- KCuF₃ [Pm3̄m, no. 221]: AM05 D(E) averaged from about 0.4 eV below to about 0.4 eV above EF 0.335 states/eV per atom
- Ni3N [P6322]: LDA D(E) averaged from about 0.4 eV below to about 0.4 eV above EF 0.724 states/eV per atom
- La₂Rh₄InSn₃ [P4̄m2, no. 115], neutral Va_Rh center (site 3 of 3), 30-atom cell, from the pure elements: SG4 (remark: doubtful: it includes the strain energy of another functional's geometry) formation enthalpy 1.00 eV
- ZnSnO3 [R-3c]: GGA-PBEsol median of the optical transition energies 7.976 eV
- Zr₃GeN₂ [P6₃/mmc, no. 194], Hf_Zr center (3-fold site), 1 in 18: r²SCAN substitution energy 0.19 eV
- Sb₄Se₃Te₃ [Immm, no. 71], (001) facet, 10.8 Å film: HSE (remark: doubtful) D(E) averaged from about 0.2 eV below to about 0.2 eV above EF 0.296 states/eV per atom
- Cd₃Zn₅S₄Se₄ [P3m1, no. 156], neutral Se_S center (site 1 of 4), 48-atom cell, from the pure elements: r2SCAN+D3(BJ) (remark: doubtful: it includes the strain energy of another functional's geometry) formation enthalpy 0.17 eV
- GaP [P4₂/mnm, no. 136], (001) facet, 5.8 Å film: HSE12 theoretical band gap Eg 1.50 eV; vs expt.: bulk GaP (F-43m): band gap = 2.26 eV (approximate)